{"compound": "Pt3CoSc4", "space_group": "I4/mmm", "method": "r²SCAN", "DOS at the Fermi level (SOC included) [per eV per atom]": 0.52, "atomisation energy per atom including spin-orbit effects [eV/atom]": 5.58}